Simulation summary

| crystal | space group | case | functional | remark | result |
|---|---|---|---|---|---|
| Bi2Mo3O12 | P21/c | Pb on Bi's site, site 4e at 0.09 0.13 0.42 | r2SCAN with HSE06 band edges | further charges may be stable | emission width at 300 K (electron capture at charge 0) 0.50 eV |
| rock-salt YBi | Fm-3m | (111) surface, ending in half a plane of Bi over Y | r2SCAN+rVV10 | - | tensile surface stress averaged over directions 0.0 N/m |
| Nb3HfO6 | R-3 | hafnium vacancy, growth conditions most conducive to defect formation | r2SCAN with HSE06 band edges | - | formation energy with Fermi level in mid gap 4.45 eV |
| Mg2TaN3 | Cmc21 | (110) surface, ending in N over MgTaN | r2SCAN | - | surface energy 2.24 J/m2 |
| SnZnCu2SeS3 | P1 | (11-1) slab, SnS2-terminated, with Cu beneath, from the bulk band edges | HSE06 | - | ionization energy 5.44 eV |
| Cs2C2O4 | P21/c | F on O's site, site 4e at 0.5 0.15 0.77 | HSE06 | further charges may be stable | transition level above valence band (+1/0) 2.76 eV; transition level below conduction band (+1/0) 3.16 eV; transition level above valence band (0/-1) 3.80 eV; transition level below conduction band (0/-1) 2.12 eV |
| Mn3B | Cmcm | (021) slab, Mn-terminated, with MnB beneath | r2SCAN | - | work function 4.03 eV |
| ζ-Fe2N-type divanadium carbide | - | (010) slab, V2C-terminated, with V2C beneath | r2SCAN | - | tensile surface stress averaged over directions -0.7 N/m |